## the gas-phase dissociative ionization e⁻ + GeF(OH)2 → GeF(OH)⁺ + OH + 2 e⁻
r²SCAN-D4//ωB97X-D3(BJ) results
remark: not checked against measurements
thermochemical threshold energy at 0 K: 12.49 eV

## electron-induced dipolar dissociation of gaseous C₂F₅COF into F⁻ and CF₃CF₂CO⁺, parent molecule: pentafluoropropionyl fluoride
B2GP-PLYP-D3(BJ)//ωB97X-D3(BJ) results
remark: not checked against measurements
thermochemical threshold energy at 0 K: 10.14 eV